Simulation summary

Al(CH₃)* dissociation into Al* and CH₃* on Mo(110) / rev-vdW-DF2 (remark: this method missed its lab check; the saddle is mainly another motion than the bond's breaking) / transition-state energy relative to the adsorbed reactant 0.66 eV
bare Ru(0001) surface, reaction Ru(tmm)(CO)3 → C7H5O3Ru* + H* (by C-H scission; Ru(tmm)(CO)3 = tricarbonyl(trimethylenemethane)ruthenium) at a full inhibitor layer of pentanenitrile (bound by BuCN → C5H8N* + ½ H2; 2.5 per nm²), 1.57 nm² cell, gas at 10 Pa / transition-state theory on r2SCAN+rVV10 (remark: not checked against measurements; assumes that the H is carried off; with estimated vibrations) / lg(r_net / s⁻¹) per site, competing pathways excluded, T = 150 °C -4.8 / lg(r_net / s⁻¹) per site, competing pathways excluded, T = 250 °C -4.1 / lg(r_net / s⁻¹) per site, competing pathways excluded, T = 350 °C -3.6
zincblende GeSi, vanadium atom occupying a germanium lattice site / r2SCAN with HSE06 band edges (remark: less sure for a partly filled d or f shell; this method missed its lab check) / (0/-) level relative to the valence band maximum 0.12 eV / (0/-) level's depth below the conduction band minimum 0.97 eV
gas-phase reaction GaH2(NEt2) → GaH2 + NEt2 / r2SCAN-D4//PBE0-D3(BJ) (remark: not checked against measurements) / ΔH_diss(298 K) of the bond 309.5 kJ mol⁻¹
bare W(110) surface, reaction AlMe2(OiPr) → AlC4H10O* + CH3* (AlMe2(OiPr) = isopropoxodimethylaluminium) at a full inhibitor layer of (dimethylamino)trimethylsilane (bound by SiMe3(NMe2) → SiC5H14N* + ½ H2; 2.0 per nm²), less one molecule per cell,, 1.48 nm² cell / optB88-vdW//r2SCAN+rVV10 (remark: not checked against measurements; from a constrained structure, not a true saddle) / apparent activation energy relative to the separated reactants -2.48 eV / transition-state energy difference between the inhibited and uninhibited surfaces (inhibited − uninhibited, each at its best site) 0.06 eV
aqueous cleavage of the Sn-O bond of Sn(OH)3-OGa(OH)2(H2O) (a cluster model of an oxide of In, Ga, Zn or Sn, such as IGZO or ITO) by F⁻, 3 further explicit waters, etchant at 1 mol/L, a path on which the metal first binds the new group / ωB97M-V/SMD//B3LYP-D4 (remark: this method missed its lab check; includes the metal's uptake of water; the metal may hold too few waters; forms with a further bridge, which can be much lower, were left out) / relative electronic energy of the pre-reactive complex (separated reactants set to zero) -149.2 kJ mol⁻¹ / electronic energy of the first transition structure (Sn–F formation accompanied by H transfer) measured from the reactants at infinite separation -111.4 kJ mol⁻¹ / INT electronic energy vs. separated reactants (non-water ligand added to metal, target bond unbroken) -171.1 kJ mol⁻¹ / TS2 electronic energy (Sn-O bond breaks, vs. free reactants) -125.2 kJ mol⁻¹ / ΔE_elec of the product complex vs. separated reactants -158.4 kJ mol⁻¹
single gas-phase pair of neutral Cl and Ti atoms, lowest electronic state found, head-on collision, by centre-of-mass energy / scalar-relativistic MP2 (remark: not checked against measurements; less sure, as one determinant describes the pair poorly) / apsis of the collision at 1 eV 1.644 Å / apsis of the collision at 3 eV 1.574 Å
substitutional Se at the W site in a freestanding 2H-WSe₂ monolayer under a tensile biaxial strain of 4% / rev-vdW-DF2 (remark: such values missed their lab check) / (+/0) level relative to the valence band maximum -0.17 eV / (+/0) level's depth below the conduction band minimum 1.26 eV / ε(+1/0) vs. vacuum -5.59 eV / (0/-) level relative to the valence band maximum 1.14 eV / (0/-) level's depth below the conduction band minimum -0.05 eV / ε(0/-1) vs. vacuum -4.28 eV
gas-phase reaction TiCl3(OEt) → TiCl3 + OEt / a collision-limit estimate on CCSD(T)//PBE0-D3(BJ) (remark: not checked against measurements) / maximum possible log10 k∞ at 200 °C, k∞ in s⁻¹ -26.3 / maximum possible log10 k∞ at 300 °C, k∞ in s⁻¹ -18.3 / maximum possible log10 k∞ at 400 °C, k∞ in s⁻¹ -12.7
Mo/N-terminated β-Mo₂N(001) with adsorbed MoCl₃ / r2SCAN+rVV10//rev-vdW-DF2 (remark: the same calculation in rev-vdW-DF2 missed its lab check; some starts fell apart, so it may be short-lived) / binding energy to the surface (negative if bound) -5.34 eV / ΔEf (vs. Mo(s), HCl(g), H₂(g)) -4.65 eV
am-InGaZnO₄ with a surface OH concentration of 6.9 per nm², surface In atom (bonded to 4 O, and to Cl of the adsorbate; 1.4 Å below the adsorbate-free surface's top heavy atom) beside intact adsorbed Si2Cl6, coverage 0.86 per nm² / r2SCAN ΔSCF on r2SCAN+rVV10 geometries (remark: its lab check passed, but had no case like this; one small patch, and a learned potential made the glass; the surface is metastable, as it has a lower form; at best metastable, as a reacted form is lower; a bond of the surface opens) / In 3d5/2 binding energy shift relative to the substrate peak 1.11 eV / In 3d5/2 core-level shift excluding final-state screening, relative to the same line of the substrate 1.01 eV / relaxation contribution to the In 3d5/2 chemical shift with respect to the substrate peak 0.10 eV
gas-phase ion-pair formation e⁻ + W(CO)4(NCMe) → W(CO)4⁻ + MeCN⁺ + e⁻, NCMe: acetonitrile / ωB97M-V//ωB97X-D3(BJ) (remark: not checked against measurements) / 0 K thermochemical threshold energy 11.56 eV
H diffusion into the Ir(100) surface, 1.7 H atoms/nm², from its most stable site on the surface to that up to 2.15 Å deep, no tunneling / rev-vdW-DF2 + harmonic transition-state theory (remark: the real surface reconstructs, unlike this one; not fully relaxed) / log₁₀(k/s⁻¹) at 200 °C -8.7 / log₁₀(k/s⁻¹) at 300 °C -4.9 / log₁₀(k/s⁻¹) at 400 °C -2.2
monoclinic hafnium oxide (space group P2₁/c), osmium atom occupying a hafnium lattice site, net spin 1 μB at charge -1 and 0 μB at charge -2 / DD-r2SCAN (remark: such values missed their lab check) / vertical photoluminescence energy for electron capture at charge -1 0.42 eV / vertical photoionization energy for electron emission from charge state -2 2.62 eV
GaAs (gallium arsenide) (space group F4̄3m), tellurium on the arsenic sublattice at the As-core 90° Shockley partial dislocation, Burgers vector 1/6⟨112⟩, line along ⟨110⟩, glide plane (111), core structure: glide set, with the double-period reconstruction, one defect per 16.0 Å of line / HSE06 on r2SCAN geometries (remark: not checked against measurements) / lowest-formation-energy charge state in the dislocation core, EF at midgap -1 e / stable q (bulk site, EF − EV = Eg/2) 1 e
amorphous Al₂O₃ film surface with an areal OH density of 7.2/nm², reaction O-[C4H12NSi]* + Hf(NMe2)4 → O-Hf(NMe2)3* + [C4H12NSi]NMe2 (Hf(NMe2)4 = tetrakis(dimethylamido)hafnium) at a full inhibitor layer of bis(dimethylamino)dimethylsilane (bound by SiMe2(NMe2)2 + H* → SiC4H12N* + C2H7N; 1.8 per nm²), less one molecule per cell,, 1.11 nm² cell / HSE06-D3(BJ)//r2SCAN+rVV10 (remark: not checked against measurements; from a constrained structure, not a true saddle; one patch of a glass that a learned potential made; the slab has a lower form) / apparent activation energy relative to the separated reactants 0.19 eV